Computed values

formula	case	theory	remark	result
HfO2/SiO2/Si(001), supercell model 2	Si dangling bond (backed by two Si and one O) with added F (charge 0; 0.1 Å into the amorphous SiO2 from the Si/SiO2 interface at the channel's upper face; nearest its centre are F at 0.8 Å, Si at 0.8 Å and O at 2.0 Å) in a stack	PBEsol on HSE06 geometries	atoms' shifts narrowly missed their lab check; one small model of the interface	Si 2p ΔBE due to the defect (initial state, single atom, r = 3.9 Å from the defect centre) 0.03 eV; O 1s ΔBE due to the defect (initial state, single atom, r = 4.0 Å from the defect centre) 0.01 eV; defect-induced ΔE_B(O 1s) (initial state, averaged over 2 atoms 4.1 Å from the defect center) 0.01 eV; defect-induced ΔE_B(Si 2p) (initial state, averaged over 2 atoms 4.1 Å from the defect center) 0.01 eV; O 1s ΔBE due to the defect (initial state, single atom, r = 4.2 Å from the defect centre) 0.01 eV; Si 2p ΔBE due to the defect (initial state, single atom, r = 4.3 Å from the defect centre) 0.02 eV
Si3N4 on polar GaN surfaces	Si dangling bond (backed by three N) with added OH (charge 0; 1.4 Å into the amorphous Si3N4 from the interface at the N face (000-1) of GaN; nearest its centre are O at 0.5 Å, H at 1.0 Å and Si at 1.3 Å) in a stack	PBEsol on HSE06 geometries	atoms' shifts narrowly missed their lab check; one small model of the interface	defect-induced ΔE_B(Si 2p) (initial state, averaged over 2 atoms 3.1 Å from the defect center) 0.04 eV; N 1s ΔBE due to the defect (initial state, single atom, r = 3.1 Å from the defect centre) 0.17 eV; Ga 2p ΔBE due to the defect (initial state, single atom, r = 3.1 Å from the defect centre) -0.08 eV; N 1s ΔBE due to the defect (initial state, single atom, r = 3.2 Å from the defect centre) -0.27 eV; Si 2p ΔBE due to the defect (initial state, single atom, r = 3.2 Å from the defect centre) 0.03 eV; Ga 2p ΔBE due to the defect (initial state, single atom, r = 3.5 Å from the defect centre) -0.03 eV
Al2O3/Si(001)	interstitial H (charge -1; 7.4 Å into the Si from the interface; nearest its centre are H at 0.0 Å, Si at 1.7 Å and Si at 2.5 Å) in a stack	PBEsol on HSE06 geometries	atoms' shifts narrowly missed their lab check; one small model of the interface	Si 2p ΔBE due to the defect (initial state, single atom, r = 1.7 Å from the defect centre) -0.44 eV; defect-induced ΔE_B(Si 2p) (initial state, averaged over 3 atoms 2.5 Å from the defect center) -0.35 eV; defect-induced ΔE_B(Si 2p) (initial state, averaged over 2 atoms 2.6 Å from the defect center) -0.47 eV; Si 2p ΔBE due to the defect (initial state, single atom, r = 2.7 Å from the defect centre) -0.46 eV; Si 2p ΔBE due to the defect (initial state, single atom, r = 2.8 Å from the defect centre) -0.27 eV; defect-induced ΔE_B(Si 2p) (initial state, averaged over 2 atoms 2.9 Å from the defect center) -0.28 eV
HfO2/SiO2 gate stack on Si0.75Ge0.25(001) biaxially strained to Si	Si dangling bond (backed by two Ge and one O) with B in place of the Si (charge 0; 0.9 Å into the Si0.75Ge0.25 from the Si0.75Ge0.25/SiO2 interface at the channel's lower face; nearest its centre are B at 0.0 Å, O at 1.3 Å and Ge at 2.1 Å) in a stack	PBEsol on HSE06 geometries	atoms' shifts narrowly missed their lab check; one small model of the interface; the alloy is an ordered stand-in	Si 2p ΔBE due to the defect (initial state, single atom, r = 4.4 Å from the defect centre) -0.05 eV
amorphous SiO2 layer between (001)-oriented TiN electrodes with an additional 1.7 oxygen atoms per square nanometre	O vacancy (2.0 Å into the amorphous SiO2 from the electrode's outer plane; nearest its centre are Si at 1.3 Å, Si at 1.4 Å and Ti at 2.2 Å) in a stack	PBEsol on r²SCAN geometries	atoms' shifts narrowly missed their lab check; one small model of the interface	Si 2p ΔBE due to the defect (initial state, single atom, r = 1.3 Å from the defect centre) -0.19 eV; Si 2p ΔBE due to the defect (initial state, single atom, r = 1.4 Å from the defect centre) -0.23 eV; Ti 2p ΔBE due to the defect (initial state, single atom, r = 2.2 Å from the defect centre) -0.15 eV; O 1s ΔBE due to the defect (initial state, single atom, r = 2.3 Å from the defect centre) 0.01 eV; defect-induced O 1s BE shift without final-state effects (one atom 2.4 Å from the defect center, lower signed value of the 2 site types there) -0.05 eV; defect-induced O 1s core-level binding energy shift (initial-state approximation, single atom at 2.4 Å from the defect centre, higher-valued of 2 groups there) 0.12 eV
Si4O5N2/Si(001)	regular Si-Si bond with added O (charge 0; 0.9 Å into the Si from the interface; nearest its centre are O at 0.3 Å, Si at 1.6 Å and Si at 1.6 Å) in a stack	PBEsol on HSE06 geometries	atoms' shifts narrowly missed their lab check; one small model of the interface	defect-induced ΔE_B(Si 2p) (initial state, averaged over 2 atoms 1.6 Å from the defect center) 0.13 eV; defect-induced O 1s BE shift without final-state effects (one atom 2.7 Å from the defect center, lower signed value of the 2 site types there) -0.15 eV; defect-induced O 1s core-level binding energy shift (initial-state approximation, single atom at 2.7 Å from the defect centre, higher-valued of 2 groups there) -0.01 eV; Si 2p ΔBE due to the defect (initial state, single atom, r = 3.0 Å from the defect centre) -0.10 eV; defect-induced ΔE_B(Si 2p) (initial state, averaged over 2 atoms 3.1 Å from the defect center) -0.08 eV; Si 2p ΔBE due to the defect (initial state, single atom, r = 3.2 Å from the defect centre) -0.04 eV
SiO2/Si(111)	interstitial H (charge +1; 9.0 Å into the Si from the interface; nearest its centre are H at 0.0 Å, Si at 1.6 Å and Si at 1.6 Å) in a stack	PBEsol on HSE06 geometries	atoms' shifts narrowly missed their lab check; one small model of the interface	defect-induced ΔE_B(Si 2p) (initial state, averaged over 2 atoms 1.6 Å from the defect center) 0.96 eV; Si 2p ΔBE due to the defect (initial state, single atom, r = 2.9 Å from the defect centre) 0.35 eV; defect-induced ΔE_B(Si 2p) (initial state, averaged over 2 atoms 3.0 Å from the defect center) 0.36 eV; defect-induced ΔE_B(Si 2p) (initial state, averaged over 2 atoms 3.2 Å from the defect center) 0.38 eV; Si 2p ΔBE due to the defect (initial state, single atom, r = 3.3 Å from the defect centre) 0.41 eV; defect-induced ΔE_B(Si 2p) (initial state, averaged over 4 atoms 3.7 Å from the defect center) 0.31 eV